First-principles data

Pb3F5I in Cmc2_1 by PBEsol → conduction-band effective mass 0.81 m0
Zn3CdO4 in Cm, ε_biax = +3.6% in the (001) plane by PBEsol+D3 → V/N 13 A^3/atom
Mn2Cd3Te5 in R-3m, ε = +2.25% along [11-20], all other strain components zero by PBEsol (remark: not the ground state) → mean density of states in a window of roughly ±0.2 eV centred on EF 0.397 states/eV per atom, spin polarisation of the electronic states near the Fermi level 17.48 %, maximum local spin moment 4.128 μB, strain energy Es 3.262 meV atom⁻¹, uniaxial stress (tension positive) 1.813 GPa
ZrHfGa2P4F2 in Imm2 by r2SCAN → computed minimum vertical band gap 0.184 eV
FeBa3O4F in I4/mcm by PBE+U → lattice parameter a 7.289 Å, c lattice constant 11.92 Å
LaTeF in P4/nmm by PBEsol (remark: without LO-TO splitting) → highest optical phonon frequency at Γ 262 cm^-1
ZrHf2SiO8 in I-4m2, ε_biax = -1.5% in the (001) plane by r2SCAN → computed minimum vertical band gap 4.667 eV
MnFeCo2 in P2/m by MEAM (force field) → isotropic shear modulus μ (Hill approximation) 58.34 GPa, Hill Young's modulus EH 158.9 GPa, Hill-averaged Poisson ratio 0.362, longitudinal sound speed in the polycrystalline material 5.689 km/s, shear sound speed (polycrystalline) 2.646 km/s, θD from elastic constants 394.3 K
PbAsSe, sheet by PBE+D3(BJ) → ΔHf 0.2 eV per atom
SnSiO4 in Cmmm, ε_biax = -1.5% in the (001) plane by revTPSS → lowest zone-center optical phonon frequency (negative if imaginary) 117.9 cm^-1
TiSiO4 in P-3m1 by PBE → ΔHf -2.9 eV per atom
WHf2 in Fmmm, lattice fixed to that of Nb2W by PBEsol → mean density of states in a window of roughly ±0.2 eV centred on EF 1.246 states/eV per atom, mean Fermi velocity ⟨vF⟩ 4.160 10⁵ m/s
GaAgSeTe in Cm by r2SCAN → mean density of states in a window of roughly ±0.2 eV centred on EF 0.358 states/eV per atom, mean Fermi velocity ⟨vF⟩ 6.663 10⁵ m/s
Al4As3Sb in R3m, +1% biaxial strain in the (0001) plane by PBE → V/N 26 A^3/atom
AlGaBAs3 in P3m1 by SevenNet-0 (machine-learned potential) → elastic stiffness c44 29.55 GPa, Hill-averaged Poisson ratio 0.303, empirically estimated Vickers hardness 4.906 GPa, longitudinal sound speed in the polycrystalline material 5.005 km/s, shear sound speed (polycrystalline) 2.658 km/s, θD from elastic constants 325.8 K
Er2CH2 in I-4m2 by PBEsol → computed bandgap energy 0.0 eV
HfZrO4 in Pc by PBEsol → lattice parameter a 5.109 Å, cell parameter along the b axis 5.195 Å, c lattice constant 5.274 Å, D_calc 8.030 g/cm³, average nearest-neighbor distance ⟨dNN⟩ 2.078 Å, angle β between the conventional lattice vectors a and c 99.60 °
ZrWN2 in R-3m by r2SCAN → mean density of states in a window of roughly ±0.2 eV centred on EF 0.444 states/eV per atom, mean Fermi velocity ⟨vF⟩ 6.227 10⁵ m/s
LaYSc2O6 in R32 by PBE → lattice parameter a 5.727 Å, c lattice constant 13.85 Å, D_calc 5.238 g/cm³, average nearest-neighbor distance ⟨dNN⟩ 2.133 Å, d_min(Sc–first shell) 2.086 Å, maximum distance from Sc to its first-shell neighbors 2.116 Å
ZrW2MoN4 in P2/m, -2% biaxial strain in the (001) plane by PBEsol → lattice parameter a 4.880 Å, cell parameter along the b axis 2.826 Å, c lattice constant 5.831 Å, D_calc 12.62 g/cm³, average nearest-neighbor distance ⟨dNN⟩ 2.159 Å, d_min(Zr–first shell) 2.222 Å
MoWO6 in P4/mmm by r2SCAN (remark: doubtful) → hole effective mass mh* harmonically averaged over directions 1.700 m0
Mn2AsBr in P3m1 by TPSS → electronic DOS g(EF) 0.325 states/eV per atom, mean Fermi velocity ⟨vF⟩ 1.344 10⁵ m/s, maximum local spin moment 3.777 μB
Al2GaInS6 in Pm by MACE-MPA-0 (machine-learned potential) → incompressibility 29 GPa
YSc2Ga2N5 in Imm2, +1.6% uniaxial strain along [001] by LDA → computed bandgap energy 0.7 eV